Task: estimate the r2SCAN+rVV10 result for the Mn_4 cluster on the clean wurtzite ZnO(10-10) surface (lowest form found, unreacted with the surface) (remark: this method missed its lab check; rests on an intact structure that is metastable against reacting with the surface).
Answer: binding energy per atom against free atoms (positive if bound) 2.58 eV and energy to split into adsorbed clusters of 2 and 2 atoms -0.25 eV

Task: estimate the HSE06+D3(BJ)//r2SCAN+rVV10 result for Ru_2 cluster on 1L-MoTe2 (lowest form found, unreacted with the surface) (remark: the same calculation in r2SCAN+rVV10 missed its lab check; rests on an intact structure that is metastable against reacting with the surface; the flat form isn't level).
Answer: binding energy per atom against free atoms (positive if bound) 2.79 eV

Task: estimate the HSE06+D3(BJ)//r2SCAN+rVV10 result for Nb_2 adsorbed on pristine β-Si3N4(0001) (lowest form found, unreacted with the surface) (remark: the same calculation in r2SCAN+rVV10 missed its lab check; an atom lies within the surface; the surface is metastable, as it has a lower form).
Answer: binding energy per atom against free atoms (positive if bound) 6.82 eV

Q: What does HSE06+D3(BJ)//r2SCAN+rVV10 give for Mg_6/H:Si(100)-(2×1), each dimer atom singly H-capped (lowest form found, unreacted with the surface) (remark: the same calculation in r2SCAN+rVV10 missed its lab check; a larger cell may hold a lower, longer shape; rests on an intact structure that is metastable against reacting with the surface)?
A: The binding energy per atom against free atoms (positive if bound) is 0.71 eV.

Task: estimate the PBEsol result for Bi ad-cluster of 5 atoms on a freestanding MoS2 sheet one layer thick, lacking one in 16 of its top S atoms (lowest form found, unreacted with the surface) (remark: the same calculation in r2SCAN+rVV10 missed its lab check).
Answer: binding energy per atom against free atoms (positive if bound) 2.71 eV

Q: What does RPBE give for a 4-atom Mn cluster on TiN(111) capped by 1 ML F occupying the N sites of the following layer (lowest form found, unreacted with the surface) (remark: the same calculation in r2SCAN+rVV10 missed its lab check; rests on an intact structure that is metastable against reacting with the surface; a cluster changed between flat and heaped in this method; an idealized termination)?
A: The binding energy per atom against free atoms (positive if bound) is 1.06 eV and the energy to split into adsorbed clusters of 2 and 2 atoms is 2.31 eV.

Q: What does PBEsol give for a 2-atom Sb cluster on α-cristobalite SiO2(101) with 2.4 OSiMe3 and 2.4 OH per nm² (lowest form found, unreacted with the surface) (remark: the same calculation in r2SCAN+rVV10 missed its lab check; may include a change of the surface itself; an atom lies within the surface)?
A: The binding energy per atom against free atoms (positive if bound) is 1.79 eV.

Q: What does PBEsol give for Sb_4 supported on non-terminated Ge(100) with a p(2×2) buckled-dimer structure (lowest form found, unreacted with the surface) (remark: the same calculation in r2SCAN+rVV10 missed its lab check)?
A: The binding energy per atom against free atoms (positive if bound) is 3.43 eV and the energy to split into adsorbed clusters of 2 and 2 atoms is -0.16 eV.

Q: What does rev-vdW-DF2 give for an adsorbed 6-atom Nb cluster on hydroxylated monoclinic-phase HfO2(-111) carrying 2.3 terminal and 2.3 bridging OH per nm² (lowest form found, unreacted with the surface) (remark: the same calculation in r2SCAN+rVV10 missed its lab check; rests on an intact structure that is metastable against reacting with the surface; the program warned about an electronic state)?
A: The binding energy per atom against free atoms (positive if bound) is 5.29 eV.

Task: estimate the PBEsol result for a 2-atom Nb cluster on the bare RuAl(110) surface (lowest form found, unreacted with the surface) (remark: the same calculation in r2SCAN+rVV10 missed its lab check; the program warned about an electronic state).
Answer: binding energy per atom against free atoms (positive if bound) 7.01 eV